neutral complex [As(C₄H₄O₆)(OH)] in water, trigonal pyramidal, singlet, ligand bound by 1 alcohol O and 1 carboxyl O, protonated at alcohol O and carboxyl O; ligand, in any protonation state: L-tartrate | B3LYP-D4/C-PCM with no outer waters | bond length from As to the ligand's alcohol O: 1.828 Å | bond length r(As–O) to the ligand's carboxyl group: 1.913 Å | As–O(hydroxo) bond length: 1.780 Å